First-principles data

compound & symmetry & case & method & remark & result \\
\hline
ordered WSe1.25Te0.75 & P3m1, No. 156 & +2% equibiaxial strain in (0001), other strain components zero & rev-vdW-DF2 & - & E(ε) − E(0) 9.445 meV atom⁻¹; mean in-plane stress (negative in compression) 3.557 GPa \\
Hg2U & P6/mmm, No. 191 & biaxial ε_∥ = +2.4%, (0001) plane & MACE-MPA-0 (machine-learned potential) & - & E(ε) − E(0) 12.39 meV atom⁻¹; mean in-plane stress (negative in compression) 3.352 GPa \\
Al2Cu4NbTi & P4/mmm, No. 123 & biaxial ε_∥ = -1%, (001) plane & r2SCAN meta-GGA & doubtful & E(ε) − E(0) 1.597 meV atom⁻¹ \\
ZrHfSeO5 & Pm, No. 6 & -0.5% [010] uniaxial strain & rev-vdW-DF2 & - & E(ε) − E(0) 0.315 meV atom⁻¹; tension-positive uniaxial stress -1.367 GPa \\